Calculated properties

compound & space group & system & method & remark & result & experiment \\
\hline
Li$_6$S$_3$O$_8$ & C2, no. 5 & - & r2SCAN meta-GGA & - & magnetic moment 0.00 μ_B/atom & - \\
half-Heusler BiMgLi & - & - & r2SCAN+rVV10 & - & calculated energy band gap 0.71 eV & band gap = 0.4 eV (antifluorite type) \\
Au3Cd & I4/mmm & - & DFT (PBE) & - & E$_f$ -0.14 eV/atom & - \\
Dy$_5$Na$_3$Cl$_{18}$ & P3, no. 143 & - & r2SCAN+rVV10 & - & volume per atom 22.2 Å^3/atom & - \\
AuTh2N2 & I4/mmm & - & r2SCAN meta-GGA & - & volume per atom 20.9 Å^3/atom & - \\
VNa$_3$O$_4$ & Pnma, no. 62 & - & r2SCAN meta-GGA & - & mass per unit volume 3.07 g/cm³; atomization energy per atom 4.73 eV/atom & VNa3O4 (cubic): density = 2.722 g/cm³ \\
tetragonal ThAs$_2$ & - & (001) surface & r2SCAN meta-GGA & - & surface energy γ 0.75 J/m² & - \\
ice VIII (H$_2$O) & - & - & r2SCAN meta-GGA & - & calculated direct gap E$_g$^dir 6.40 eV & H2O (ice, P63/mmc): optical gap = 7.4 eV (ultraviolet absorption edge) \\
InLi$_3$Cs$_2$O$_4$ & Ccce, no. 68 & - & r2SCAN meta-GGA & - & mass per unit volume 4.80 g/cm³; atomization energy per atom 3.73 eV/atom & - \\
GaSb doped to 10^20.53 cm⁻³ with zinc and grown at 700 °C with the anion chemical potential a fraction 0.8 of the way from the anion-poor to the anion-rich limit & - & - & VASP (PBEsol with hybrid band edges) & in holes, at the solubility limit & base-10 logarithm of the doping limit per cm³ 20.43 & - \\
BN: monolayer hexagonal BN with 2 B removed, structure 4461d7 & - & - & our DFT code (PBEsol) & - & relative energy (starting structure = 0) 4.20 eV & - \\
BeBaSi & P6$_3$/mmc, no. 194 & (10$\bar{1}$1) surface & DFT (PBE) & - & surface energy γ 0.73 J/m² & - \\
PdMgLi & Amm2, no. 38 & spin-restricted & r2SCAN meta-GGA & - & volume per atom 15.9 Å^3/atom & - \\
hexagonal V$_5$Si$_3$ & - & - & r2SCAN meta-GGA & - & magnetic moment 0.46 μ_B/atom & - \\
BaPt2Al2 & P4/nmm & (103) surface & r2SCAN meta-GGA & - & vacuum work function 3.24 eV & - \\
K$_2$ZnP$_2$O$_7$ & No. 5 & - & r2SCAN meta-GGA & - & E$_f$ -2.30 eV/atom & - \\
SnAuLa & P6$_3$mc, no. 186 & - & r2SCAN meta-GGA & - & volume per atom 26.4 Å^3/atom & - \\
ThCeO$_4$ & R$\bar{3}$m, no. 166 & - & HSE06 hybrid DFT & - & calculated energy band gap 2.88 eV & - \\
IrBa$_2$I$_2$ & P$\bar{3}$m1, no. 164 & - & vdW-DF-cx & the magnetic order is undecided & magnetic moment 0.20 μ_B/atom & - \\
ZrSrGe$_2$O$_7$ & C2, no. 5 & - & r2SCAN meta-GGA & - & shallow-donor binding energy in the hydrogenic effective-mass approximation 67.06 meV; orbit radius of a donor electron in the hydrogenic model 8.9 Å; static dielectric constant for point-charge screening 12.4 & - \\
InLi$_3$Cs$_2$S$_4$ & P4$_2$22, no. 93 & - & r2SCAN meta-GGA & - & magnetic moment 0.00 μ_B/atom & - \\
TaNbC2 & P63/mmc & interstitial H & r2SCAN meta-GGA & - & interstitial hydrogen binding energy -0.94 eV; partial atomic volume of a single added H atom 2.2 Å^3; change in the cell's net magnetic moment due to a single hydrogen interstitial 0.00 Bohr magnetons & - \\
Cu$_2$AgI$_3$ & Imm2, no. 44 & interstitial hydrogen atom (H$_{\mathrm{i}}$) & the study of a defect (r2SCAN+rVV10, against HSE06's band edges) & - & E$_f$(defect) at E$_F$ = (E$_V$ + E$_C$)/2 for the most favorable chemical potentials 1.56 eV & - \\
AuCuO$_3$ & Cc, no. 9 & - & r2SCAN+rVV10 & - & mass per unit volume 9.08 g/cm³; decomposition energy ΔE$_d$ (compound minus competing phases) 59 meV per atom; atomization energy per atom 3.67 eV/atom & - \\
Li2PbZrF8 & I-4 & - & a fit to the RPA's screening (on r2SCAN's bands) & - & inverse screening length μ 1.39 Å⁻¹ & - \\
ZnMg$_2$I$_6$ & P$\bar{3}$1m, no. 162 & (10$\bar{1}$2) surface & r2SCAN+rVV10 & - & surface energy γ 0.17 J/m² & - \\
chalcopyrite CuBSe$_2$ & - & neutral selenium vacancy (V$_{\mathrm{Se}}$) & r2SCAN meta-GGA & - & M$_{tot}$(with vacancy) − M$_{tot}$(pristine) 0.00 Bohr magnetons & - \\
SnLa & Cmcm, no. 63 & (131) surface & DFT (PBE) & - & surface energy γ 0.79 J/m² & - \\
Be$_2$CaP$_2$ & P$\bar{3}$m1, no. 164 & - & r2SCAN meta-GGA & - & volume per atom 16.0 Å^3/atom & - \\
MoSe$_2$ doped to 10^19 cm⁻³ with niobium and grown at 1100 °C with the anion chemical potential a fraction 0.65 of the way from the anion-poor to the anion-rich limit & - & - & VASP (PBEsol with hybrid band edges) & - & log₁₀ of the valence-band hole concentration in cm⁻³ 18.06; acceptor ionization energy 0.147 eV; solid solubility as log10(atoms/cm³) 20.77; thermodynamic supersaturation -1.02 eV & - \\
La$_2$C$_2$Te & C2/m, no. 12 & (111) surface & r2SCAN+rVV10 & - & vacuum work function 2.70 eV & - \\
Al$_2$IrLi & Fm$\bar{3}$m, no. 225 & - & DFT (PBE) & - & mass per unit volume 7.63 g/cm³; decomposition energy ΔE$_d$ (compound minus competing phases) -123 meV per atom; atomization energy per atom 4.68 eV/atom; density of states at the Fermi energy 0.39 per eV per atom & - \\